Computed values

At the r²SCAN+D3(BJ) level, the (001) Ca2FN surface [Fd-3m, cubic] (4.9 Å thin film) shows a surface energy of 0.84 J/m².
At the r²SCAN level, a P_Te center (site 2 of 2) in RbTe [P-62m, hexagonal] (1 out of 18) (remark: doubtful: the moment doesn't fit the electron count, so bands are partly filled on this k-mesh) shows a net spin moment of the cell of 2 μB and a largest spin moment on one atom of 0.718 μB.
According to GGA-PBEsol, the (010) Ge3HfPd3Sc2 surface [Amm2, orthorhombic] (17.4 Å thin film) has a work function of 3.58 eV.
According to r²SCAN, rhombohedral Sb [R-3m, rhombohedral] has a bulk modulus of 32 GPa. In the lab, Sb (R-3m) shows a bulk modulus of 38.2 GPa (rhombohedral).
At the MACE-MPA-0 (machine-learned potential) level, Ti2Ni3Cu3 [R32] shows an elastic constant C44 of 63.48 GPa, a Poisson's ratio (Hill average) of 0.369, a longitudinal speed of sound in a polycrystal of 5.388 km/s, a transverse speed of sound in a polycrystal of 2.453 km/s and an elastic Debye temperature of 353.7 K.
At the GGA-PBEsol level, a Nb_Ti center in AlInTi2 [P4/mmm, tetragonal] (1 out of 16) shows a substitution energy of 0.24 eV.
According to GGA-PBEsol, CdZn3Se2Te2 [P3m1] has a lowest optical phonon at the zone centre (negative if imaginary) of 27.34 cm⁻¹.
According to GGA-PBEsol, CdPbSn3Te5 [Cm, monoclinic] has an energy of formation of -0.29 eV per atom.